Calculated properties

According to DFT-LDA, Ni substituting for Al in MgLa3Al2 (P4/mmm) (1 in 8) has a density of states within about 0.4 eV of the Fermi level of 0.856 states/eV per atom.

According to r2SCAN+SOC, a neutral aluminum-on-titanium antisite defect (Al_{Ti}) (site 2 of 2) in ordered Ti₂Ga₀.₅Al₀.₅N (P6̄m2, #187) (32-atom simulation cell) has a density of states within about 0.4 eV of the Fermi level of 0.404 states/eV per atom.

According to SOGGA, a neutral P vacancy in BaRuRhP2 (I-4m2) (25-atom cell) has a density of states within about 0.4 eV of the Fermi level of 0.391 states/eV per atom.

At the r2SCAN meta-GGA level, ZnLaSi (P6̄m2, #187) shows a density of states within about 0.4 eV of the Fermi level of 0.600 states/eV per atom.

At the HSEsol level, Ta₄Mg₅ (I4/mmm, #139) shows a density of states within about 0.4 eV of the Fermi level of 0.417 states/eV per atom.

According to HSE06 hybrid DFT, CoZrC (P6̄2m, #189) has a density of states within about 0.4 eV of the Fermi level of 0.208 states/eV per atom, a spin polarisation near the Fermi level of 23.80 % and a largest spin moment on one atom of 1.651 μB.

According to r2SCAN meta-GGA, a neutral ruthenium-on-boron antisite defect (Ru_{B}) in Ru₃TaB (Pm3̄m, #221) (40-atom simulation cell) has a density of states within about 0.4 eV of the Fermi level of 0.451 states/eV per atom.

According to HSE06 hybrid DFT, In3Au3PdSn2 (P3m1) has a density of states within about 0.4 eV of the Fermi level of 0.300 states/eV per atom.

According to DFT-LDA, N substituting for O (4-fold site) in Y6BiO12 (R-3) (4.17% N) has a density of states within about 0.4 eV of the Fermi level of 0.082 states/eV per atom.

At the r2SCAN meta-GGA level, CuNi₂Ru₃ (C2, #5) shows a density of states within about 0.4 eV of the Fermi level of 1.217 states/eV per atom.

At the r2SCAN meta-GGA level, strontium on the yttrium site (Sr_{Y}) in Ga₂Cu₂Y (I4/mmm, #139) (1/5 substitution) (remark: doubtful: the average over energy may be far from the value at the Fermi level itself, and can even change the other way) shows a density of states within about 0.4 eV of the Fermi level of 0.462 states/eV per atom.

At the r2SCAN meta-GGA level, Al substituting for Ge (next to 2 Ge, 4 Mo and 5 Ti) in Ti4Mo2Ge5 (C2/c) (1 in 20) shows a density of states within about 0.4 eV of the Fermi level of 0.565 states/eV per atom.

At the HSE06 hybrid DFT level, a neutral Au-on-Pt antisite in Sc3Pt2Au (P4/mmm) (24-atom cell) shows a density of states within about 0.4 eV of the Fermi level of 0.453 states/eV per atom.

At the TASK level, a neutral Au-on-Mg antisite (7-fold site) in Mg4NiAu2 (R-3m) (28-atom cell) shows a density of states within about 0.4 eV of the Fermi level of 0.319 states/eV per atom.

According to HLE17, a neutral molybdenum vacancy defect (Vac_{Mo}) (site 1 of 3) in Mo₃TiC₂N₂ (P3m1, #156) (32-atom simulation cell) has a density of states within about 0.4 eV of the Fermi level of 0.471 states/eV per atom, a spin polarisation near the Fermi level of 6.92 % and a largest spin moment on one atom of 0.794 μB.

At the DFT (PBEsol) level, a neutral germanium vacancy defect (Vac_{Ge}) (10-fold site) in Ti₅Ge₃ (Fmmm, #69) (32-atom simulation cell) shows a density of states within about 0.4 eV of the Fermi level of 1.094 states/eV per atom.

At the WC level, Nb₄TaZrN₆ (P3m1, #156) shows a density of states within about 0.4 eV of the Fermi level of 0.253 states/eV per atom.

According to optB88-vdW, a neutral hafnium vacancy defect (Vac_{Hf}) in TiHfSi (P31m, #157) (27-atom simulation cell) has a density of states within about 0.4 eV of the Fermi level of 0.803 states/eV per atom.

At the DFT (PBEsol) level, palladium on the rhodium site (Pd_{Rh}) (next to 2 Al and 10 Rh) in AlRh₇ (Fm3̄m, #225) (1/28 substitution) shows a density of states within about 0.4 eV of the Fermi level of 0.992 states/eV per atom.

At the HSE06 hybrid DFT level, a neutral barium vacancy defect (Vac_{Ba}) (next to 3 Br, 1 Pd and 2 Pt) in PdPtBa₄Br₂ (P2/m, #10) (32-atom simulation cell) shows a density of states within about 0.4 eV of the Fermi level of 0.456 states/eV per atom.

According to DFT (PBEsol), Hf₅Ge₃ (P6₃/mcm, #193) has a density of states within about 0.4 eV of the Fermi level of 0.495 states/eV per atom.

According to r2SCAN meta-GGA, aluminum on the indium site (Al_{In}) in InZn₃Au₄ (Pmma, #51) (1/4 substitution) has a density of states within about 0.4 eV of the Fermi level of 0.230 states/eV per atom.

According to DFT-LDA, MnLaSiN (P4/nmm, #129) has a density of states within about 0.4 eV of the Fermi level of 0.532 states/eV per atom, a spin polarisation near the Fermi level of 24.34 % and a largest spin moment on one atom of 1.484 μB.

According to DFT (PBEsol), a neutral hydrogen interstitial (Hᵢ) in RuSc₆P₂ (P31m, #157) (27-atom simulation cell) has a density of states within about 0.4 eV of the Fermi level of 0.945 states/eV per atom.

At the r2SCAN+SOC level, lead on the gold site (Pb_{Au}) in L12-ordered CuAu₃ (1/24 substitution) shows a density of states within about 0.4 eV of the Fermi level of 0.307 states/eV per atom.

At the r2SCAN meta-GGA level, Co₄ScSb₂ (P4₂/mnm, #136) shows a density of states within about 0.4 eV of the Fermi level of 0.648 states/eV per atom, a spin polarisation near the Fermi level of -52.73 % and a largest spin moment on one atom of 1.641 μB.

According to DFT-LDA, chlorine on the tellurium site (Cl_{Te}) in AlCu₂TeSe₂ (Cm, #8) (1/6 substitution) has a density of states within about 0.4 eV of the Fermi level of 0.481 states/eV per atom.

At the HSE06 hybrid DFT level, Sc substituting for Co in CoSn2 (I4/mcm) (1 in 8) shows a density of states within about 0.4 eV of the Fermi level of 0.412 states/eV per atom.

At the DFT (PBEsol) level, GaPd₂Sr (C2/m, #12) shows a density of states within about 0.4 eV of the Fermi level of 0.390 states/eV per atom.

According to HISS, L12 Tl₃Tb (remark: not the ground state) has a density of states within about 0.4 eV of the Fermi level of 1.195 states/eV per atom, a spin polarisation near the Fermi level of -69.23 % and a largest spin moment on one atom of 6.057 μB.

According to r2SCAN+rVV10, copper on the silver site (Cu_{Ag}) in SnAgY₂ (P4/mmm, #123) (1/8 substitution) has a density of states within about 0.4 eV of the Fermi level of 0.603 states/eV per atom, a spin polarisation near the Fermi level of 21.28 %, a net spin moment of the cell of 3.877 μB and a largest spin moment on one atom of 0.167 μB.

At the r2SCAN+SOC level, ScY₃Ca₄Te₈ (R3̄m, #166) shows a density of states within about 0.4 eV of the Fermi level of 0.481 states/eV per atom.